DFT results

bare Ru(10-10) surface, reaction RuO4 → RuO3* + O*, 0.92 nm² cell, gas at 10 Pa by transition-state theory on optB88-vdW//r2SCAN+rVV10 (remark: r2SCAN+rVV10 missed its lab check on sticking probabilities; a bond of the adsorbed molecule is much longer than in the gas; a higher saddle may lie on the way; its electronic state is in doubt; other bonds change too; r2SCAN+rVV10's magnetism here may be an artefact) → Arrhenius parameter Ea for the rate constant from the adsorbed state at 250 °C 0.54 eV, lg(k/s⁻¹) for the reaction starting from the adsorbed state, 250 °C 8.0, log10(forward TOF / s⁻¹) at 250 °C, without the back reaction 4.3